Calculated properties

orthorhombic PtCo4Mn3 [Amm2] was studied in r²SCAN, where its density equals 9.84 g/cm³, its energy above competing phases equals 163 meV/atom, its cohesive energy equals 4.42 eV/atom and its states at Fermi level equals 0.52 per eV per atom.
Within DD-r2SCANH, hexagonal calcium sulfate (CaSO4) [P-6] is found to have a calculated band gap of 6.79 eV.
monoclinic TiGa2S5 [Pm] was studied in r2SCAN+rVV10, where its magnetic moment equals 0.00 μB/atom.
Cu2GeSb2S6 [Cmc21] (no spin) was studied in optB86b-vdW, where its volume equals 23.5 Å³/atom.
Within r2SCAN+U, Al2RuVO6 [R32] is found to have a density of 5.38 g/cm³, an energy above competing phases of 54 meV/atom and a states at Fermi level of 0.20 per eV per atom.
Within r²SCAN, tetragonal TiGe2N4 [I-42d] is found to have a density of 5.00 g/cm³, an energy above competing phases of 142 meV/atom and a cohesive energy of 5.05 eV/atom.
rhombohedral Ge5Te3 [R-3m] was studied in r2SCAN+rVV10, where its density equals 6.50 g/cm³, its energy above competing phases equals 158 meV/atom, its cohesive energy equals 3.37 eV/atom and its states at Fermi level equals 0.50 per eV per atom.
Within r2SCAN+U+rVV10, Li9ZnFe10Se12S8 [I-4] is found to have a volume of 21.7 Å³/atom.
Within r2SCAN+U, monoclinic Co7K9O16 [C2] is found to have a magnetic moment of 0.19 μB/atom.
Within HSE, monoclinic Fe2Zn3GeS8 [Pc] is found to have a calculated band gap of 2.39 eV.
Within r²SCAN, cubic PtPbSe(210) [P2_13] is found to have an ionization potential of 4.59 eV.
Within r2SCAN+rVV10, monoclinic Sc3BiO6 [P2_1] is found to have a volume of 12.9 Å³/atom.